First-principles data

At the r2SCAN+U+rVV10 shifted to the HSE06 gap level, MnHgTl2Cl6 in C2/m shows a calculated onset above band gap of 0.81 eV, an onset of direct absorption at 10 per μm of 3.61 eV, a direct absorption at 589 nm of 0.00 per μm and an efficiency of an ideal solar cell 0.5 μm thick by direct absorption of 4.3 %.